Within BEEF-vdW, ordered Mg₀.₂₅Cd₀.₂₅Zn₀.₅Te in R3m is found to have a hole conductivity effective mass (directional harmonic mean) of 0.251 m0.
ordered K₀.₅Na₀.₅HgBr₃ in R-3 was studied in EV93 (remark: doubtful), where its hole conductivity effective mass (directional harmonic mean) equals 1.927 m0.
BaScAuS3 in P21/m was studied in N12, where its hole conductivity effective mass (directional harmonic mean) equals 0.629 m0.
Sc₄Ga₂AlBN₈ in P1 was studied in LDA (remark: doubtful), where its hole conductivity effective mass (directional harmonic mean) equals 1.208 m0.
Cs₂MgI₄ in I4/mmm was studied in PBEsol, where its hole conductivity effective mass (directional harmonic mean) equals 1.112 m0, its modulus of rigidity (Hill average) equals 5.29 GPa, its VRH-averaged elastic modulus E equals 14.03 GPa, its elastic stiffness constant C11 equals 26.45 GPa and its elastic stiffness constant C12 equals 5.56 GPa.
SbTeBr in P3m1 was studied in r2SCAN+D3(BJ) (remark: doubtful), where its hole conductivity effective mass (directional harmonic mean) equals 0.700 m0.
MgGeAsP in I212121 was studied in LDA, where its hole conductivity effective mass (directional harmonic mean) equals 0.210 m0.
K3RbAl4As4O2 in P1 was studied in r2SCAN (remark: doubtful), where its hole conductivity effective mass (directional harmonic mean) equals 0.472 m0.
CaBiSbO₄ in C2/m was studied in PBEsol (remark: doubtful), where its hole conductivity effective mass (directional harmonic mean) equals 2.859 m0.
Within r2SCAN, K2RbAg3O6 in P2/m is found to have a hole conductivity effective mass (directional harmonic mean) of 1.700 m0, a modulus of rigidity (Hill average) of 23.36 GPa, a VRH-averaged elastic modulus E of 61.14 GPa, an alloy formation enthalpy from the Pmmm parent compounds RbAgO₂ and KAgO₂ of 2.697 meV/atom, a VRH Poisson's ratio of 0.308 and a polycrystalline longitudinal elastic wave velocity vl of 4.122 km/s.
Within vdW-DF2, ordered Li₂S₀.₅Se₀.₅ in P4/mmm is found to have a hole conductivity effective mass (directional harmonic mean) of 0.714 m0.
BaTlSb in P6₃mc was studied in PBEsol+D3, where its hole conductivity effective mass (directional harmonic mean) equals 0.445 m0.
Within PBEsol, Ga₆P₅As in C2 is found to have a hole conductivity effective mass (directional harmonic mean) of 0.187 m0, a modulus of rigidity (Hill average) of 51.37 GPa, a VRH-averaged elastic modulus E of 127.5 GPa, a VRH Poisson's ratio of 0.241, a calculated Vickers hardness (empirical relation) of 7.756 GPa and a polycrystalline longitudinal elastic wave velocity vl of 5.870 km/s.
Within LDA, a sheet of ScOBr in Pmmn (2 layers) is found to have a hole conductivity effective mass (directional harmonic mean) of 1.121 m0.
Within TASK, InBiTe₂ in R3m is found to have a hole conductivity effective mass (directional harmonic mean) of 0.136 m0.
Sr₂ZnO₂I₂ in I4/mmm was studied in rVV10, where its hole conductivity effective mass (directional harmonic mean) equals 0.762 m0, its modulus of rigidity (Hill average) equals 21.94 GPa, its VRH-averaged elastic modulus E equals 54.78 GPa, its elastic stiffness constant C11 equals 96.51 GPa and its elastic stiffness constant C12 equals 56.29 GPa.